First-principles data

aqueous oxidation of the Si(OH)-Si back bond at a corner site of an H-capped Si10 cluster modelling silicon (111), by H₂O₂ with HF, cluster + 3 explicit waters, 1 mol dm⁻³ etchant as a preassociated complex, competing non-lowest path, multistep oxidation; LC-ωPBE-D3(BJ)/SMD//B3LYP-D4 (remark: this method missed its lab check); Gibbs energy of activation at 25 °C taken as the largest increase from the reactants or any preceding minimum 131.7 kJ mol⁻¹